rhombohedral Co$_3$Te$_4$ (R-3m), Co$_{i}^{×}$, cell size N$_{atoms}$ = 28
functional: rVV10
maximum atomic displacement in the host lattice: 0.090 Å

Ti4AuSiN2 (P-6m2), neutral Au interstitial, 32-atom cell
functional: r²SCAN
maximum atomic displacement in the host lattice: 0.883 Å

Sc2Pd2Pb (P4/mbm), neutral N interstitial, 30-atom cell
functional: r²SCAN
maximum atomic displacement in the host lattice: 0.477 Å

rhombohedral Ti$_2$Fe$_3$Sb$_2$ (R3m), H$_{i}^{×}$, cell size N$_{atoms}$ = 28
functional: r²SCAN
remark: doubtful: the run may have ended in a false, metastable or unconverged electronic or spin state
maximum atomic displacement in the host lattice: 0.116 Å

vacancy-ordered double perovskite Rb$_2$ZrCl$_6$ (Fm-3m), Cl$_{i}^{×}$, cell size N$_{atoms}$ = 36
functional: r²SCAN
maximum atomic displacement in the host lattice: 0.801 Å

monoclinic CaZn$_3$F$_8$ (Cm), F$_{i}^{×}$, cell size N$_{atoms}$ = 36
functional: r²SCAN
maximum atomic displacement in the host lattice: 0.789 Å

Sc3Co2Zn3 (P-62m), neutral Zn interstitial, 24-atom cell
functional: r²SCAN
maximum atomic displacement in the host lattice: 0.292 Å

monoclinic CsKZnSn (P2$_1$/m), Sn$_{i}^{×}$, cell size N$_{atoms}$ = 32
functional: r²SCAN
maximum atomic displacement in the host lattice: 1.247 Å

Ta2BP (P63/mmc), neutral P interstitial, 32-atom cell
functional: r²SCAN
maximum atomic displacement in the host lattice: 2.847 Å

trigonal SrPbTeO$_6$ (P312), Sr$_{i}^{×}$, cell size N$_{atoms}$ = 27
functional: r²SCAN
maximum atomic displacement in the host lattice: 1.974 Å

monoclinic Hf$_2$Pt$_2$Se$_5$Te$_3$ (Pm), F$_{i}^{×}$, cell size N$_{atoms}$ = 24
functional: r2SCAN+D3(BJ)
maximum atomic displacement in the host lattice: 1.345 Å

YbAl2Si2 (P-3m1), neutral H interstitial, 30-atom cell
functional: r²SCAN
maximum atomic displacement in the host lattice: 0.153 Å

triclinic ZnTe$_2$V$_2$O$_{10}$ (P-1), Va$_{O}^{×}$ (site 1 of 5), cell size N$_{atoms}$ = 30
functional: r²SCAN
maximum atomic displacement in the host lattice: 0.298 Å

hexagonal SrMg$_3$Ag$_2$ (P6/mmm), N$_{i}^{×}$, cell size N$_{atoms}$ = 36
functional: r²SCAN
maximum atomic displacement in the host lattice: 0.512 Å

monoclinic TaWMo$_2$Se$_8$ (Cm), Mo$_{i}^{×}$, cell size N$_{atoms}$ = 24
functional: r2SCAN+rVV10
remark: doubtful: the cells may differ in a second way, such as a distortion that only some of them made, so their differences needn't come from the stated change
maximum atomic displacement in the host lattice: 1.001 Å

monoclinic KTaS$_5$ (P2$_1$/c), v$_{S}^{×}$ (site 5 of 10), cell size N$_{atoms}$ = 56
functional: r²SCAN
maximum atomic displacement in the host lattice: 1.487 Å